First-principles data

formula	space group	case	theory	result	experiment
V3MgO6 (-121) surface	P1, #1	-	r2SCAN+U+rVV10	surface energy γ 1.2 J/m²	-
rubidium metatitanate (Rb2TiO3)	P-1, #2	-	r2SCAN meta-GGA	formation energy per atom -2.6 eV per atom	-
GaAsO4	P21/c	-	r2SCAN+rVV10	formation energy per atom -1.7 eV per atom	GaAsO4 (P3121): formation enthalpy = -240.6 kcal/mol, or -1.739 eV/atom (298 K)
CaNiGa3	I4mm	(100) surface, no spin	r2SCAN meta-GGA	surface energy γ 1.1 J/m²	-
PtSr4O6	R-3c, #167	-	r2SCAN meta-GGA	modulus of rigidity (G) 55 GPa; modulus of elasticity 140 GPa	-
AlCuPo2	I-42d, #122	-	r2SCAN+rVV10	calculated E_g 0.2 eV	-
GaZrSc3Si2Te	Cmcm, #63	element: Sc	r2SCAN, with a core hole	site-averaged scandium 2p3/2 XPS binding energy calculated with a core hole 398.53 eV; largest Sc 2p3/2 core-level shift between any two sites 0.48 eV	-
InMnO4F2	Cmme, #67	-	r2SCAN+rVV10	calculated E_g 2.2 eV	-